DFT results

an O vacancy near the interface of amorphous SiO2 on monolayer MoS2, 5.1 Å into the amorphous SiO2 from interface 1, at a site bonded to 2 Si by TASK (remark: one site in one model; shallow levels aren't counted) => stable charge state q for all Fermi levels in the gap of the MoS2 monolayer 0.00 e
O vacancy near the a-Al2O3/monolayer-MoS2 interface, 3.7 Å from interface 1 in a-Al2O3, coordinated by 3 Al by HSE06+D3(BJ) (remark: one site in one model; shallow levels aren't counted; includes a wider rearrangement of the stack; the defect moves or rebonds away from this site; a lower structure may be missing) => stable charge state q for all Fermi levels in the gap of the MoS2 monolayer 2 e